Computed values

Q: What does PBEsol on HSE06 geometries give for a Ni-on-Al substitution (NiAl) in 2H-AlN (charge +1, spin 1, about C3v symmetry, nucleus: Al with 4 N at 1.89 Å, 5.03 Å from the atom with the most spin) (remark: may be spin-contaminated; the isotropic part lacks core polarization)?
A: The ²⁷Al Fermi contact coupling A_iso is -0.16 MHz and the ²⁷Al dipolar hyperfine coupling b (A∥ = a_iso + 2b) is 0.11 MHz.